Simulation summary

According to HSE06 on r2SCAN geometries, N replacing Si at a full screw dislocation in Si [Fd-3m] (Burgers vector 1/2⟨110⟩, line along ⟨110⟩, core structure: glide set, reconstructed with a double period, one defect per 15.4 Å of line) (remark: not checked against measurements) has a most stable charge state (at the core, Fermi level at mid-gap) of 0.00 e, a most stable charge state (in the bulk, Fermi level at mid-gap) of 0.00 e, a transition level above the bulk valence band (+1/0, at the core) of 0.26 eV, a transition level above the bulk valence band (+1/0, in the bulk) of 0.45 eV and a transition level above the bulk valence band (0/-1, in the bulk) of 0.94 eV.
At the HSE06 on r2SCAN geometries level, N_Si at the C-core 90° Shockley partial in the basal plane of SiC [P6_3mc] (4H polytype, Burgers vector 1/3⟨1-100⟩, line along ⟨11-20⟩, glide plane (0001), core structure: glide set, with the single-period reconstruction, one defect per 12.3 Å of line) (remark: not checked against measurements) shows a most stable charge state (at the core, Fermi level at mid-gap) of 1 e, a most stable charge state (in the bulk, Fermi level at mid-gap) of 1 e, a transition level above the bulk valence band (+1/0, at the core) of 1.59 eV, a transition level above the bulk valence band (0/-1, at the core) of 2.17 eV, a transition level above the bulk valence band (+1/0, in the bulk) of 1.83 eV and a transition level above the bulk valence band (0/-1, in the bulk) of 2.13 eV.
At the HSE06 on r2SCAN geometries level, Ge-site Pd impurity at the 30-degree Shockley partial dislocation in Ge [Fd-3m] (Burgers vector 1/6⟨112⟩, line along ⟨110⟩, glide plane (111), core structure: glide set, with its core atoms paired along the line, one defect per 16.1 Å of line) (remark: not checked against measurements; an electronic state is unsure) shows a most stable charge state (at the core, Fermi level at mid-gap) of -1 e, a most stable charge state (in the bulk, Fermi level at mid-gap) of 0.00 e, a transition level above the bulk valence band (0/-1, at the core) of 0.32 eV, a transition level above the bulk valence band (-1/-2, at the core) of 0.45 eV, a transition level above the bulk valence band (+1/0, in the bulk) of 0.07 eV and a transition level above the bulk valence band (0/-1, in the bulk) of 0.44 eV.
At the DFT-r2SCAN level, an extra Rh atom in amorphous CaMgSi2O6 (Fermi level at mid-gap) (remark: not checked against measurements; a learned potential made the glass) shows a most stable charge state of 1 e.